DFT results

With r2SCAN+rVV10, we obtain for NaNbN2 [Cm] a formation energy from the elements of -1.04 eV per atom.
Calculations on HgPSeS2 [P-1] with DFT (r2SCAN) yield a m*_DOS,e of 0.71 m_0, a lightest principal electron mass of 0.28 m_0, an effective electron mass mn* in the direction of largest mass of 1.72 m_0, a splitting between the lowest and next conduction bands at the conduction band minimum of 0.55 eV, a hole density-of-states effective mass of 1.44 m_0 and a hole effective mass in the lightest direction of 0.34 m_0.
Calculations on KPdBr4F [P4/mcc] with r2SCAN+rVV10 yield a net spin moment of 0.07 μB per atom.
Calculations on Ca(IO3)2 [P21] with DFT (r2SCAN) yield an optical dielectric constant of 3.25, a min ω_opt(Γ) of 53 cm-1, a wavenumber of the highest vibrational mode at the Brillouin zone center with TO–LO splitting of 858 cm-1 and an average polar-mode frequency ⟨ω⟩ of 182 cm-1.